Simulation summary

According to r²SCAN+U and HSE06, Rb₂Co(SO₄)₂·6H₂O (P2₁/c) has an ε∞ of 2.20, an ionic contribution to the dielectric constant of 2.83, a RI of 1.48, a double refraction of 0.018, a normal-incidence reflectance below the band gap of 0.038 and an electronic dipole polarizability of 23.3 Å³ per formula unit. Measurements on Rb2Co(SO4)2·6H2O (P21/c) find a refractive index of 1.4859 (Tutton's salt, at 589 nm, least principal value) and a size of the birefringence of 0.0155 (monoclinic Tutton's salt, single crystal, at 589 nm).